First-principles data

CoBiSe (space group Pmn21) by HSE (remark: without LO-TO splitting) → highest-frequency Γ mode without LO–TO splitting 280 cm-1
Cu3Ga3SiSe8 (space group P-4, #81) by GGA-PBEsol (remark: without LO-TO splitting) → highest-frequency Γ mode without LO–TO splitting 411 cm-1
Hf2MnRh (space group P4/mmm, #123), [110] axis strained uniaxially by +0.8% by r²SCAN (remark: without LO-TO splitting) → highest-frequency Γ mode without LO–TO splitting 246 cm-1
Hf2Bi (space group I4/mmm, #139) by GGA-PBEsol (remark: without LO-TO splitting) → highest-frequency Γ mode without LO–TO splitting 175 cm-1
Tl2CaF4 (space group I4/mmm, #139) by HSEsol (remark: without LO-TO splitting) → highest-frequency Γ mode without LO–TO splitting 431 cm-1
TiMo2Se6 (space group P3m1, #156) by HSE06+D3(BJ) (remark: without LO-TO splitting) → highest-frequency Γ mode without LO–TO splitting 381 cm-1
NaInSnF6 (space group P312, #149), +0.5% (0001) biaxial strain by HSE (remark: without LO-TO splitting) → highest-frequency Γ mode without LO–TO splitting 555 cm-1
TaNb3SbN3 (space group Cm) by r²SCAN (remark: without LO-TO splitting) → highest-frequency Γ mode without LO–TO splitting 595 cm-1
C2F6S (space group P21/m, #11), 3 GPa by r²SCAN+D3(BJ) (remark: without LO-TO splitting) → highest-frequency Γ mode without LO–TO splitting 1856 cm-1
AgCuCdSiSe4 (space group I-4, #82), [110] axis strained uniaxially by +1.2% by GGA-PBEsol (remark: without LO-TO splitting) → highest-frequency Γ mode without LO–TO splitting 391 cm-1
K2TlTaSe4 (space group I-42m, #121), -3.6% (001) biaxial strain by GGA-PBEsol (remark: without LO-TO splitting) → highest-frequency Γ mode without LO–TO splitting 271 cm-1
Cd2SnSiAs4 (space group I-42m, #121), uniaxial [100] strain of +3.6%, laterally clamped by MACE-MPA-0 (machine-learned potential) (remark: without LO-TO splitting) → highest-frequency Γ mode without LO–TO splitting 304 cm-1
CaCdZn2Te4 (space group P-4m2, #115) by PET-OMat-S (machine-learned potential) (remark: without LO-TO splitting) → highest-frequency Γ mode without LO–TO splitting 228 cm-1
Rh3Ge2 (space group P-3m1, #164) by GGA-PBEsol (remark: without LO-TO splitting) → highest-frequency Γ mode without LO–TO splitting 267 cm-1
Ta3Mg (space group P4/mmm) by HSE (remark: without LO-TO splitting) → highest-frequency Γ mode without LO–TO splitting 279 cm-1
BaPtZn2Ge (space group I4mm) by PET-OMat-S (machine-learned potential) (remark: without LO-TO splitting) → highest-frequency Γ mode without LO–TO splitting 173 cm-1